DFT results

## monoclinic Al2GaB2P5 in Cm, #8
r2SCAN+rVV10 results
formation enthalpy: -0.40 eV per atom